{"formula": "Mg4TiN4", "sg": "Cmcm", "case": "(011) surface", "xc": "r²SCAN", "surface energy [J/m²]": 1.63}
{"formula": "Ag2MgSiTe4", "sg": "I-4, No. 82", "case": "(110) face", "xc": "r²SCAN", "surface energy [J/m²]": 0.41}
{"formula": "As2BaCu3", "sg": "C2/m, No. 12", "case": "(001) face", "xc": "r²SCAN", "surface energy [J/m²]": 0.69}
{"formula": "O8SnZr3", "sg": "P-43m, No. 215", "case": "(110) face", "xc": "r²SCAN", "surface energy [J/m²]": 1.94}
{"formula": "MgTe3Zn2", "sg": "Imm2, No. 44", "case": "(010) face", "xc": "r²SCAN", "surface energy [J/m²]": 0.30}
{"formula": "NaCl-type yttrium monobismuthide", "case": "(100) face", "xc": "r²SCAN", "surface energy [J/m²]": 0.54}
{"formula": "AgF4Y", "sg": "P4/mmm, No. 123", "case": "(101) face", "xc": "r²SCAN", "surface energy [J/m²]": 0.44}
{"formula": "Sb3Te6Y", "sg": "P21/m, No. 11", "case": "(10-2) face", "xc": "r2SCAN+rVV10", "surface energy [J/m²]": 0.28}
{"formula": "Ba3O9Ru2Zr", "sg": "P63/mmc, No. 194", "case": "(10-12) face", "xc": "r²SCAN", "surface energy [J/m²]": 1.28}
{"formula": "SrLa2Se4", "sg": "I-42d", "case": "(112) surface", "xc": "r²SCAN", "surface energy [J/m²]": 0.64}
{"formula": "BaSb2Zn2", "sg": "Pnma, No. 62", "case": "(001) face", "xc": "r²SCAN", "surface energy [J/m²]": 0.51}
{"formula": "Ca2Al2O5", "sg": "Ima2", "case": "(011) surface", "xc": "r²SCAN", "remark": "may be polar", "surface energy [J/m²]": 1.70}
{"formula": "B6Co20Mn3", "sg": "Fm-3m, No. 225", "case": "(110) face", "xc": "r²SCAN", "surface energy [J/m²]": 2.50}
{"formula": "Cr4AlB6", "sg": "Cmmm", "case": "(010) surface", "xc": "r²SCAN", "surface energy [J/m²]": 2.54}
{"formula": "defect pyrochlore CsO6W2", "case": "(111) face", "xc": "r²SCAN", "surface energy [J/m²]": 0.71}
{"formula": "Na4PbO4 (sodium orthoplumbate)", "sg": "P-1, No. 2", "case": "(011) face", "xc": "r²SCAN", "surface energy [J/m²]": 0.56}
{"formula": "CuSb3Sn2", "sg": "Cc, No. 9", "case": "(010) face", "xc": "r2SCAN+rVV10", "surface energy [J/m²]": 0.68}
{"formula": "keithconnite (Pd20Te7)", "case": "(3-2-12) face", "xc": "r²SCAN", "surface energy [J/m²]": 0.88}
{"formula": "La2Au3In5", "sg": "Cmc21", "case": "(001) surface", "xc": "r²SCAN", "surface energy [J/m²]": 0.91}
{"formula": "Al6Mn6Tm", "sg": "Imm2, No. 44", "case": "(101) face", "xc": "r²SCAN", "surface energy [J/m²]": 1.66}
{"formula": "ScHf2C3", "sg": "P-3m1", "case": "(10-13) surface", "xc": "r²SCAN", "surface energy [J/m²]": 2.21}
{"formula": "Ag3Ba2InSn4", "sg": "C2, No. 5", "case": "(113) face", "xc": "r²SCAN", "surface energy [J/m²]": 0.58}
{"formula": "C5N4", "sg": "I-4, No. 82", "case": "(121) face", "xc": "r²SCAN", "remark": "may be polar", "surface energy [J/m²]": 2.47}
{"formula": "Ga4Sb2SeSn", "sg": "I-4, No. 82", "case": "(102) face", "xc": "r2SCAN+rVV10", "surface energy [J/m²]": 0.64}